Task: estimate the r²SCAN result for w-AlN with 8.33% La on the cation sublattice, ordered as complete columns parallel to c (Al₄₄La₄N₄₈ supercell, cell relaxed to zero stress, no domain walls) (remark: not checked against measurements).
Answer: stiffness tensor element c11 343 GPa, stiffness tensor element c12 135 GPa, stiffness tensor element c13 95 GPa, stiffness tensor element c33 389 GPa and stiffness tensor element c44 98 GPa

Q: What does r²SCAN give for Ca-doped polar orthorhombic ZrO₂ (Pca2₁) with Ca on 3.12% of cation sites and charge-compensating vacancies on 1.56% of O sites ((001) layer strained biaxially by -1%, random alloy modelled by a single Zr₃₁CaO₆₃ SQS, no domain walls, long axis as 1 and polarization direction as 3, fluorite taken as the nonpolar reference) (remark: not checked against measurements)?
A: The stiffness tensor element c11 is 382 GPa, the stiffness tensor element c22 is 379 GPa, the stiffness tensor element c33 is 388 GPa, the stiffness tensor element c23 is 134 GPa, the stiffness tensor element c13 is 120 GPa and the stiffness tensor element c12 is 162 GPa.

Task: estimate the LDA result for Pca2₁ ZrO₂ with 12.5% Y on cation sites and 6.25% F on anion sites (stress-free, one Zr₂₈Y₄O₆₀F₄ SQS, monodomain, 1 = long axis, 3 = polarization direction with fluorite as the nonpolar reference) (remark: not checked against measurements).
Answer: stiffness tensor element c11 379 GPa, stiffness tensor element c22 374 GPa, stiffness tensor element c33 364 GPa, stiffness tensor element c23 134 GPa, stiffness tensor element c13 128 GPa and stiffness tensor element c12 158 GPa

Q: What does r²SCAN give for w-Al₀.₆₇Sc₀.₃₃N with 2.08% As on the anion sublattice (cell and ions relaxed to zero stress, one Al₃₂Sc₁₆N₄₇As SQS cell, single ferroelectric domain) (remark: not checked against measurements)?
A: The stiffness tensor element c11 is 304 GPa, the stiffness tensor element c12 is 146 GPa, the stiffness tensor element c13 is 124 GPa, the stiffness tensor element c33 is 219 GPa and the stiffness tensor element c44 is 99 GPa.

Task: estimate the r²SCAN result for polar orthorhombic (Pca21) ZrO2 with Nd on 12.5% of the cation sites and compensating vacancies on 3.12% of the O sites (stress-free, one quasi-random Zr28Nd4O62 cell, single domain, axis 1 the long one and 3 along the polarization as counted from fluorite) (remark: not checked against measurements; the polar phase is strongly distorted).
Answer: stiffness tensor element c11 291 GPa, stiffness tensor element c22 383 GPa, stiffness tensor element c33 367 GPa, stiffness tensor element c23 131 GPa, stiffness tensor element c13 87 GPa and stiffness tensor element c12 114 GPa

Q: What does r2SCAN+rVV10 give for wurtzite-type AlN with boron substituted on 16.7% of the cation sites ((0001) layer biaxially strained by +3%, one quasi-random Al₄₀B₈N₄₈ structure, one polar domain) (remark: not checked against measurements)?
A: The stiffness tensor element c11 is 347 GPa, the stiffness tensor element c12 is 94 GPa, the stiffness tensor element c13 is 110 GPa, the stiffness tensor element c33 is 325 GPa and the stiffness tensor element c44 is 137 GPa.

Q: What does r²SCAN give for wurtzite AlN alloyed with Ca and Zr at 16.7% and 16.7% of the cation sites, respectively ((0001) layer biaxially strained by 0%, one quasi-random Al₃₂Ca₈Zr₈N₄₈ structure, one polar domain) (remark: not checked against measurements)?
A: The stiffness tensor element c11 is 266 GPa, the stiffness tensor element c12 is 129 GPa, the stiffness tensor element c13 is 113 GPa, the stiffness tensor element c33 is 220 GPa and the stiffness tensor element c44 is 80 GPa.

Task: estimate the LDA result for wurtzite-type GaN with yttrium substituted on 8.33% of the cation sites ((0001) layer biaxially strained by 0%, one quasi-random Ga₄₄Y₄N₄₈ structure, one polar domain) (remark: not checked against measurements).
Answer: stiffness tensor element c11 324 GPa, stiffness tensor element c12 139 GPa, stiffness tensor element c13 113 GPa, stiffness tensor element c33 334 GPa and stiffness tensor element c44 85 GPa

Q: What does HSE06 give for wurtzite Al₀.₆₇Sc₀.₃₃N with substitutional Zn (4.17% of cations) and substitutional O (4.17% of anions) (cell and ions relaxed to zero stress, one Al₃₀Sc₁₆Zn₂N₄₆O₂ SQS cell, single ferroelectric domain) (remark: not checked against measurements)?
A: The stiffness tensor element c11 is 308 GPa, the stiffness tensor element c12 is 152 GPa, the stiffness tensor element c13 is 131 GPa, the stiffness tensor element c33 is 188 GPa and the stiffness tensor element c44 is 104 GPa.

Q: What does r2SCAN+rVV10 give for Lu-doped polar orthorhombic Hf₀.₅Zr₀.₅O₂ (Pca2₁) with Lu on 6.25% of cation sites and charge-compensating vacancies on 1.56% of O sites (stress-free, one Hf₁₅Zr₁₅Lu₂O₆₃ SQS, monodomain, 1 = long axis, 3 = polarization direction with fluorite as the nonpolar reference) (remark: not checked against measurements)?
A: The stiffness tensor element c11 is 379 GPa, the stiffness tensor element c22 is 390 GPa, the stiffness tensor element c33 is 385 GPa, the stiffness tensor element c23 is 129 GPa, the stiffness tensor element c13 is 118 GPa and the stiffness tensor element c12 is 152 GPa.

Task: estimate the r²SCAN result for wurtzite-type AlN with dysprosium substituted on 16.7% of the cation sites (cell and ions relaxed to zero stress, one Al₄₀Dy₈N₄₈ SQS cell, single ferroelectric domain) (remark: not checked against measurements).
Answer: stiffness tensor element c11 317 GPa, stiffness tensor element c12 135 GPa, stiffness tensor element c13 116 GPa, stiffness tensor element c33 296 GPa and stiffness tensor element c44 96 GPa

Task: estimate the LDA result for polar orthorhombic (Pca21) HfO2 with Sc on 6.25% of the cation sites and compensating vacancies on 1.56% of the O sites ((111) film at 0% biaxial strain, one quasi-random Hf30Sc2O63 cell, single domain, axis 1 the long one and 3 along the polarization as counted from fluorite) (remark: not checked against measurements).
Answer: stiffness tensor element c11 415 GPa, stiffness tensor element c22 406 GPa, stiffness tensor element c33 404 GPa, stiffness tensor element c23 140 GPa, stiffness tensor element c13 134 GPa and stiffness tensor element c12 169 GPa